RbCoO2 (#194)
functional: DSH
calculated electronic band gap: 5.26 eV

BaCeMn2O6 (#123)
functional: MS-PBEl
calculated electronic band gap: 0.00 eV